Computed values

a-SiO2 with F at an areal density of 4.1 × 10¹⁴ cm⁻², etch step (*O)2SiF2 + CF2(g) → (*O)SiF2-CF2-*O (CF2 inserting into the Si-O back bond; once the site has reacted with 1 HF), at a site with one Si that starts bonded to F at 1.56, F at 1.57, O at 1.60 and O at 1.60 Å, whose 1.60 Å bond breaks, 1.45 nm² cell | HSE06-D3(BJ)//r2SCAN+rVV10 with a CCSD(T) cluster correction (remark: not checked against measurements; one patch of a glass that a learned potential made; one site of one small amorphous model; the surface is metastable, as it has a lower form) | adsorption energy before reaction (negative if bound) -0.22 eV | reaction energy (from the separated reactants to the product) -0.51 eV